MnTaWO6 (space group P42nm); HSE; sizes of the largest moments within atomic spheres (Mn) 4.15 μB; sizes of the largest moments within atomic spheres (W) 0.43 μB